First-principles data

Calculations on an O atom (bonded to 1 In, 1 Ga and 1 Zn; 3.84 Å from the defect) at an O vacancy (charge 0; the missing O was bonded to 2 In and 1 Ga; nearest metals In at 1.7 Å, In at 1.8 Å, Ga at 2.2 Å, Ga at 2.9 Å and In at 3.4 Å) in amorphous InGaZnO4 of low density (5.24 g/cm³) with LAK on r2SCAN geometries (remark: such values missed their lab check; a learned potential made the glass) yield a quadrupole coupling C_Q of ¹⁷O of 5.36 MHz.